## Sr₃Ru₄O₁₆ (P-4, no. 81)
r2SCAN meta-GGA results
remark: the magnetic order is undecided
maximum magnetic moment on an individual atom: 0.79 μ_B
volume magnetization μ0M: 0.07 T
absolute spin polarisation at the Fermi level: 99 %
energy gain of the FM state over the most stable alternative spin configuration: -4 meV per magnetic atom

## AgVP₂S₆ (P2/c, no. 13)
r2SCAN+rVV10 results
maximum magnetic moment on an individual atom: 1.63 μ_B
volume magnetization μ0M: 0.00 T
energy gain of the FM state over the most stable alternative spin configuration: -78 meV per magnetic atom

## GdNi₃ (P3m1, no. 156)
r2SCAN meta-GGA results
maximum magnetic moment on an individual atom: 7.15 μ_B
volume magnetization μ0M: 1.34 T
absolute spin polarisation at the Fermi level: 48 %
lab value: GdNi3 (R-3m): saturation moment per atom = 1.64 μB (probably not fully saturated)

## CuMg₄O₅ (Pnnm, no. 58)
HSE06 hybrid DFT results
maximum magnetic moment on an individual atom: 0.73 μ_B
volume magnetization μ0M: 0.00 T
energy gain of the FM state over the most stable alternative spin configuration: -46 meV per magnetic atom

## TiV₂Tc₂Co (Cmmm, no. 65)
r2SCAN meta-GGA results
maximum magnetic moment on an individual atom: 1.40 μ_B
volume magnetization μ0M: 0.16 T
absolute spin polarisation at the Fermi level: 62 %
energy gain of the FM state over the most stable alternative spin configuration: 21 meV per magnetic atom

## Ni₂PtGa (Cmcm, no. 63)
r2SCAN meta-GGA results
remark: the magnetic order is undecided
maximum magnetic moment on an individual atom: 0.53 μ_B
volume magnetization μ0M: 0.00 T
absolute spin polarisation at the Fermi level: 0.00 %
energy gain of the FM state over the most stable alternative spin configuration: -2 meV per magnetic atom

## Fe₃Co₃B₂Te (P4₂/mcm, no. 132)
r2SCAN meta-GGA results
maximum magnetic moment on an individual atom: 2.73 μ_B
volume magnetization μ0M: 1.31 T
absolute spin polarisation at the Fermi level: 41 %
energy gain of the FM state over the most stable alternative spin configuration: 49 meV per magnetic atom

## Fe₁₇Pt₂ (I4/mmm, no. 139)
r2SCAN meta-GGA results
remark: the magnetic order is undecided
maximum magnetic moment on an individual atom: 3.12 μ_B
volume magnetization μ0M: 0.00 T
absolute spin polarisation at the Fermi level: 0.00 %
energy gain of the FM state over the most stable alternative spin configuration: -1 meV per magnetic atom